{"formula": "bare Mo(110) as against amorphous SiO₂ with 4.1 × 10¹⁴ OH/cm²", "case": "initial uptake of tetrakis(dimethylamido)molybdenum after the inhibitor acetylacetone (enol) (100 Pa; a layer with a one-molecule gap in each cell wherever it stays), precursor at 10 Pa", "xc": "transition-state theory on r²SCAN+rVV10 (no better than guessing on published processes)", "remark": "this method missed its lab check on sticking probabilities; first steps on ideal surfaces, not a film's selectivity; one patch of a glass that a learned potential made; the slab has a lower form; this approach missed its lab check on selectivity; uptake on Mo(110) may be too high; uptake on SiO2 may be too high", "log10 of the uptake rate on Mo(110) over that on SiO2 (150 °C)": -9.6, "log10 of the uptake rate on Mo(110) over that on SiO2 (250 °C)": -9.6, "log10 of the uptake rate on Mo(110) over that on SiO2 (350 °C)": -9.5}